[transition-state theory on r2SCAN+rVV10] NH2/NH-terminated amorphous Si3N4 (4.3 NH2/nm², 4.3 NH/nm²), reaction N-H* + MoO2Cl2 → N-MoO2Cl* + HCl at a full inhibitor layer of acetic acid (bound by AcOH + NH2* → C2H3O2* + NH3; 4.3 per nm²), less one molecule per cell,, A = 1.16 nm², P = 10 Pa (remark: not checked against measurements; its edge-sharing tetrahedra may be unusually reactive; one patch of a glass that a learned potential made; the slab has a lower form; with estimated vibrations): log10 of the net rate per site in s⁻¹, ignoring competing reactions (250 °C) = 1.1, log10 of the net rate per site in s⁻¹, ignoring competing reactions (400 °C) = 0.8, log10 of the net rate per site in s⁻¹, ignoring competing reactions (550 °C) = 0.6